1. m-ZrO2 (110) slab in vacuum (P21/c, 3 cation layers), bare surfaces: r2SCAN+rVV10 (remark: not checked against measurements) surface stress f_xx (x along the 5.29 Å cell edge, tensile > 0) -0.25 N/m, surface stress perpendicular to the 5.29 Å cell edge (tensile positive) 4.33 N/m, shear surface stress along the 5.29 Å cell edge (absolute value) 0.31 N/m